Simulation summary

With r2SCAN meta-GGA, we obtain for CoRuBaO6 (space group P-31m, trigonal) a mean density of states in a window of roughly ±0.4 eV centred on EF of 0.451 states/eV per atom, a spin polarisation near the Fermi level of -48.44 % and a largest local magnetic moment (spin contribution) of 1.135 Bohr magnetons.
With rev-vdW-DF2, we obtain for Zr4HfSe5Te5 (space group P3m1, trigonal) (+3% [1-100] uniaxial strain, lateral dimensions fixed) a mean density of states in a window of roughly ±0.4 eV centred on EF of 0.291 states/eV per atom, a strain energy per atom of 6.069 meV atom⁻¹ and an applied uniaxial stress (σ > 0 for tension) of 2.351 GPa.
With r2SCAN meta-GGA, we obtain for Co4Sc3LaGe2Si2 (space group I4mm, tetragonal) ((001) in-plane biaxial strain of -1%) a mean density of states in a window of roughly ±0.4 eV centred on EF of 0.613 states/eV per atom, a strain energy per atom of 1.570 meV atom⁻¹ and an average in-plane stress (tensile positive) of -1.804 GPa.
With r2SCAN meta-GGA, we obtain for MoWC (space group Pca21, orthorhombic) (+1.6% [001] uniaxial strain, lateral dimensions fixed) a mean density of states in a window of roughly ±0.4 eV centred on EF of 0.511 states/eV per atom, a strain energy per atom of 5.139 meV atom⁻¹ and an applied uniaxial stress (σ > 0 for tension) of 8.188 GPa.
Calculations on Pt6MnMg5 (space group Immm, orthorhombic) with optB88-vdW (remark: not the ground state) yield a mean density of states in a window of roughly ±0.4 eV centred on EF of 0.257 states/eV per atom, a spin polarisation near the Fermi level of -8.37 % and a largest local magnetic moment (spin contribution) of 3.805 Bohr magnetons.
With MS-PBEl, we obtain for Ti3MoAlCo (space group Amm2) a mean density of states in a window of roughly ±0.4 eV centred on EF of 0.683 states/eV per atom, a spin polarisation near the Fermi level of 16.64 % and a largest local magnetic moment (spin contribution) of 1.473 Bohr magnetons.
Calculations on BiPd2Y (space group Pm-3m, cubic) with DFT-LDA (remark: doubtful) yield a mean density of states in a window of roughly ±0.4 eV centred on EF of 0.362 states/eV per atom.
With r2SCAN+SOC, we obtain for Mg4YLaCa2Si4 (space group C2/m, monoclinic) a mean density of states in a window of roughly ±0.4 eV centred on EF of 0.332 states/eV per atom.
Calculations on C12H12Cl4AuN2 (space group P-1) (at 2 GPa) with r2SCAN+D3(BJ) yield a mean density of states in a window of roughly ±0.4 eV centred on EF of 0.103 states/eV per atom.
Calculations on Ir4MnGe6 (space group I-42m, tetragonal) with GGA-PBEsol (remark: not the ground state) yield a mean density of states in a window of roughly ±0.4 eV centred on EF of 0.268 states/eV per atom, a spin polarisation near the Fermi level of -23.81 %, a Voigt–Reuss–Hill shear modulus of 70.33 GPa, a VRH-averaged elastic modulus E of 185.3 GPa, a C11 of 283.5 GPa and a C12 of 112.2 GPa.
With r2SCAN meta-GGA, we obtain for Al3Y9SO2 (space group P-3m1, trigonal) (under uniaxial strain of +1.5% in the [0001] direction) a mean density of states in a window of roughly ±0.4 eV centred on EF of 0.627 states/eV per atom, a strain energy per atom of 1.703 meV atom⁻¹ and an applied uniaxial stress (σ > 0 for tension) of 1.483 GPa.
With r2SCAN meta-GGA, we obtain for SnIr (space group Cmcm, orthorhombic) a mean density of states in a window of roughly ±0.4 eV centred on EF of 0.402 states/eV per atom and an energy relative to the Cmcm phase of 0.47 meV atom⁻¹.
Calculations on ZrRuSi (space group Ima2) with r2SCAN+SOC yield a mean density of states in a window of roughly ±0.4 eV centred on EF of 0.382 states/eV per atom.
Calculations on AlAg3F8 (space group C222, orthorhombic) (+2% [100] uniaxial strain, lateral dimensions fixed) with r2SCAN meta-GGA yield a mean density of states in a window of roughly ±0.4 eV centred on EF of 0.501 states/eV per atom, a strain energy per atom of 0.374 meV atom⁻¹ and an applied uniaxial stress (σ > 0 for tension) of 0.964 GPa.
Calculations on AlIn5N4As2 (space group P3m1, trigonal) with r2SCAN meta-GGA yield a mean density of states in a window of roughly ±0.4 eV centred on EF of 0.129 states/eV per atom.
With r2SCAN meta-GGA, we obtain for W5MoSrS8 (space group P1, triclinic) a mean density of states in a window of roughly ±0.4 eV centred on EF of 0.391 states/eV per atom.